HSE06 predicts that a neutral vacant platinum site (VPt) (site 3 of 4) in BiHf₂Pt₉ in P4/mmm (24-atom supercell, referenced to the pure elements) (remark: doubtful: it includes the strain energy of another functional's geometry) has a defect formation energy of 2.33 eV.

HSE06 gives AlMo(100) surface in P4/nmm (film 6.4 angstroms in thickness) a calculated band gap of 0.00 eV.

r2SCAN predicts that B₂NP in P4̄m2 has a lattice constant a of 2.904 Å and a lattice constant c of 8.170 Å.

MS-PBEl gives a thin (110)-oriented layer of Al₄Ni₃Ru₂Ti (slab thickness of about 8 Å) a calculated band gap of 0.00 eV.

HSE06 predicts that Al₉Co₂Sr in P6/mmm has a density of states within about 0.4 eV of the Fermi level of 0.133 states/eV per atom.

r2SCAN+rVV10 predicts that CrCs₂F₆Na(110) surface in Fm3̄m (film 6.1 angstroms in thickness) has an ionization energy of 5.02 eV.

PET-OMat-S (machine-learned potential) predicts that AlPtTa(110) surface in F4̄3m (film 14.9 angstroms in thickness) has a surface energy of 2.21 J/m2.

r2SCAN+D4 gives Al₄PSb₃ in P4̄3m (remark: doubtful) a mean electronic relative permittivity of 9.635 and a long-wavelength refractive index (mean over directions) of 3.104.

r2SCAN+D3(BJ) gives a freestanding sheet of SeTeZr in P6₃mc (thickness of 3 layers) a mean distance to the nearest neighbour of 2.760 Å, a height between the outermost atoms of 16.55 Å and a mean spacing of the layers of 6.614 Å.

PBEsol gives In₄SbSe₃(100) surface in I4/mmm (film 11.8 angstroms in thickness) a work function of 4.28 eV.

LDA gives Fe substituting for Mg in MgC2 in P42/mnm (1 in 16) (remark: doubtful: it includes the strain energy of another functional's geometry) a substitution energy of 2.49 eV.

vdW-DF3-opt2 predicts that K3Ag3Sb2 in R-3m has an elastic constant C44 of 12.38 GPa, a Poisson's ratio (Hill average) of 0.284, a longitudinal speed of sound in a polycrystal of 2.853 km/s, a transverse speed of sound in a polycrystal of 1.566 km/s and an elastic Debye temperature of 167.1 K.

r2SCAN predicts that a neutral vacant gallium site (VGa) in Co₂GaHf in P6₃/mmc (32-atom host supercell) has a spin polarisation near the Fermi level of -33.80 % and a largest spin moment on one atom of 1.367 μB.

PBEsol gives Cu₂STe(110) surface in I4̄2d (film 7.7 angstroms in thickness) a density of states within about 0.2 eV of the Fermi level of 0.517 states/eV per atom.

SevenNet-0 (machine-learned potential) predicts that GeHf₆Sn₂ in P6̄2m has an energy of formation of -0.46 eV/atom.

r2SCAN+rVV10 predicts that sulfur-site chlorine (ClS) (site 1 of 3) in InS₆Ti₃ in P3̄m1 (1 out of 24) has a density of states within about 0.4 eV of the Fermi level of 0.434 states/eV per atom.

HSE06 predicts that nitrogen-site oxygen (ON) in Al₄As₂NP in Pmm2 (1 out of 4) (remark: doubtful: it includes the strain energy of another functional's geometry) has a substitution energy of -2.45 eV.

HSE12s gives Cu₇LaO₁₂ in Im3̄ (remark: doubtful: the cells may be in different spin or electronic states, so their differences needn't come from the stated change) a density of states within about 0.4 eV of the Fermi level of 0.249 states/eV per atom.

LDA predicts that Al substituting for Sn in Cu2ZnSnS4 in P-42c (1 in 4) (remark: doubtful: it includes the strain energy of another functional's geometry) has a substitution energy of -1.60 eV.

LDA predicts that Cl₂H₄MnO₂ in C2/m (remark: not the ground state) has a largest spin moment on one atom of 4.798 μB.

rev-vdW-DF2 predicts that CsRhSe₂(112̄0) surface in P3̄m1 (film 7.7 angstroms in thickness) (remark: doubtful: it includes the strain energy of another functional's geometry) has a surface energy of 0.58 J/m2.

PBEsol gives AlPt₅(110) surface in P4/mmm (film 7.9 angstroms in thickness) (remark: doubtful) a density of states within about 0.2 eV of the Fermi level of 0.990 states/eV per atom.

HISS predicts that a thin (101̄1)-oriented layer of SrZn₂ (approx. thickness 14 Å, Ba instead of the outermost Sr) has a work function of 2.21 eV.

HISS predicts that Mo substituting for Nb (site 1 of 4) in Ta2Nb4As3P3 in Cm (1 in 12) has a density of states within about 0.4 eV of the Fermi level of 0.192 states/eV per atom.

r2SCAN+rVV10 gives a neutral Nb vacancy in Nb4NiGa in P4/mcc (24-atom cell, from the pure elements) a defect formation energy of 3.60 eV.

HSE06 gives BaCuAlSi2 in I-4m2 a calculated band gap of 0.00 eV.

PBEsol gives a neutral interstitial oxygen atom (Oᵢ) in In₂PtSc in C2/m (32-atom host supercell) a density of states within about 0.4 eV of the Fermi level of 0.460 states/eV per atom.

r2SCAN gives a neutral vacant bromine site (Va(Br)) (site 2 of 3) in Br₆Na₃V in C2 (30-atom supercell, referenced to the pure elements) a defect formation energy of 1.97 eV.

HSE06 predicts that a neutral As interstitial in In4GaAs3Sb2 in Cm (30-atom cell) has a calculated gap between filled and empty levels of 0.000 eV.

r2SCAN gives a freestanding sheet of CrSe₈V₃ in R3̄m (1L) a density of states within about 0.2 eV of the Fermi level of 0.508 states/eV per atom, a spin polarisation near the Fermi level of 81.54 % and a largest spin moment on one atom of 2.792 μB.

HSE06 predicts that neutral antisite palladium on the indium sublattice (PdIn) in InPd₂SiSr in P4/nmm (30-atom supercell, referenced to the pure elements) (remark: doubtful: it includes the strain energy of another functional's geometry) has a defect formation energy of -0.10 eV.

PBEsol predicts that Fe₃Si in Fm3̄m has a calculated band gap of 0.00 eV. When it is measured, the band gap is 0 eV (metallic, no gap).